First-principles data

| Crystal | Symmetry | Case | Functional | Remark | Result |
|---|---|---|---|---|---|
| beta-gallium(III) oxide | - | defect pair of Li incorporated on the Ga sublattice and the O vacancy, charge +1, spin 1/2, on the Ga site with 4 O at a mean 1.84 Å and the O site with 3 Ga at a mean 1.91 Å, about C1 symmetry, nucleus: Ga with 4 O at 1.83 to 1.86 Å, 3.34 Å from the atom with the most spin | PBEsol on HSE06 geometries | - | quadrupole coupling eQVzz/h of ⁶⁹Ga 17.0 MHz; net spin on the atom (in its Voronoi cell) -0.001 electrons |
| amorphous indium gallium zinc oxide with an atomic ratio of In:Ga:Zn = 4:1:1 | - | In atom (neighbours O at 2.08, 2.08, 2.12, 2.13 and 2.34 Å; nearest metal In at 2.94 Å; 2.32 Å from the defect) at an O vacancy (charge +2; the missing O was bonded to 3 In; nearest metals In at 2.3 Å, In at 2.4 Å, In at 2.8 Å, In at 3.6 Å and In at 3.6 Å) | LAK ΔSCF on r2SCAN geometries | not checked against measurements; a learned potential made the glass; includes a lasting rearrangement of the glass; without the cell's charged background, about 0.2 eV higher per unit of positive charge | core-level In 3d binding-energy shift (relative to its element's mean in the defect-free film) 0.52 eV |
| ZrC | Fm-3m | Ir migration by the vacancy mechanism, on C's site, paired with a vacancy of C | RPBE on r2SCAN geometries | not checked against measurements | solute-vacancy binding energy (positive if they attract) 0.38 eV |
| amorphous GeO2 network | - | one H2O molecule, at the bottleneck of one simulation cell, centered 2.01 Å from the nearest atom of the unperturbed glass, shortest guest–host contact H···O 1.93 Å | r2SCAN+rVV10 | not checked against measurements; a learned potential made the glass; one of the path's saddles is unconfirmed, so the barrier may be too low; a lower path may be missing | barrier to permeation (highest point of the easiest path through the glass, relative to the free gas) -0.20 eV; barrier to diffusion (highest point of the easiest path through the glass, relative to the lowest site) 1.16 eV; zero-point correction to the barrier to permeation 0.10 eV |
| wurtzite GaN | P63mc | Pb on Ga's site, charge 0, spin 1/2, about C3v symmetry, nucleus: Ga with 4 N at 1.93 to 1.96 Å, 5.26 Å from the atom with the most spin, mean of 3 alike | DD-PBE0 on HSE06 geometries | - | quadrupole coupling eQVzz/h of ⁶⁹Ga 5.80 MHz; net spin on the atom (in its Voronoi cell) 0.003 electrons |
| GaAl3P4 | P-43m | interstitial Ni, ordered alloy | r2SCAN with HSE06 band edges | a lower state may be missing; such peaks were too low in GaN | emission peak if radiative (electron capture at charge +1) 1.45 eV |
| gaseous SiH2(OSiMe3) | - | name: dihydrido(trimethylsiloxo)silicon | binary-encounter-Bethe (BEB) theory on G0W0 levels//ωB97X-D3(BJ) | this method missed its lab check | peak total electron-impact ionization cross section 18.4 Å² |
| GaAs(110) (bare) | - | gain peak (mostly the symmetric C-H stretch of CH3 bonded to N) in the infrared difference spectrum (after less before, reacting groups only, field normal to the surface, 20 cm-1 line width) of the step SiMe3(NMe2) → SiMe3* + NMe2*, simulation cell of 1.4 nm² | r2SCAN+rVV10 | not checked against measurements; the product may have lower forms | infrared intensity gained (per cell, as that of one line of the same height) 25 km/mol |
| MgO | Fm-3m | N on O's site next to Na on Mg's site, charge -1, spin 1/2, about C4v symmetry, nucleus: Mg with 5 O at 2.09 to 2.14 Å and 1 N at 2.12 Å, 2.12 Å from the atom with the most spin, mean of 4 alike | HSE06 | - | quadrupole coupling eQVzz/h of ²⁵Mg -5.42 MHz; field-gradient asymmetry η 0.27; net spin on the atom (in its Voronoi cell) -0.002 electrons; net s spin on the atom (in its PAW sphere) -0.002 electrons; net p spin on the atom (in its PAW sphere) -0.002 electrons |
| zirconium mononitride | Fm-3m | (110) biaxial tension, equal in-plane strains, zero out-of-plane normal stress | PBEsol | not checked against measurements; in r2SCAN an instability sets in before the peak | ideal biaxial strength (first peak of the true stress) 52.1 GPa; engineering biaxial strain at the peak stress 24 % |
| a free-standing (0001) film of 6 cation layers cut from hexagonal (P-3m1) La2O3 | - | indexed on a 3.9 × 3.9 × 6.1 Å cell, 2×2 cell, bare, doped with 1 Sc for La per 53 Å² cell, dopants in the outermost cation layer | PBEsol on r2SCAN+rVV10 geometries | not checked against measurements; includes a lasting rearrangement of the host | solution energy (taking up bixbyite Sc2O3 and giving off hexagonal La2O3) 0.842 eV per Sc; change on doping in the vacuum-level step (face near the dopants minus far face) -1.51 eV |
| gaseous AgCl(CO) | - | name: carbonylchlorosilver | G0W0@ωB97X-D3(BJ)//ωB97X-D3(BJ) | not checked against measurements | binding energy of occupied level 1 (counted from the highest, with levels of like energy grouped) 10.0 eV; binding energy of occupied level 2 (counted from the highest, with levels of like energy grouped) 10.5 eV; binding energy of occupied level 3 (counted from the highest, with levels of like energy grouped) 12.8 eV; binding energy of occupied level 4 (counted from the highest, with levels of like energy grouped) 13.3 eV; binding energy of occupied level 5 (counted from the highest, with levels of like energy grouped) 13.6 eV; binding energy of occupied level 6 (counted from the highest, with levels of like energy grouped) 17.9 eV |